tetragonal V2MnPd9 [P4/mmm]; DFT-PBEsol; lowest optical phonon at the zone centre (negative if imaginary) 82.54 cm⁻¹
rhombohedral GaS [R-3m], biaxially strained by +2% in the (10-10) plane, cell otherwise fixed; HSE06+D3; mean electron mass 0.23 electron masses
KTlBr2 [R-3m]; DFT-PBEsol; calculated smallest direct gap 3.087 eV
ZrPtSnSe6 [P3m1]; MGGAC (remark: doubtful: the gap is so narrow that the bands may be inverted); hole mass (harmonic mean over directions) 0.701 m_e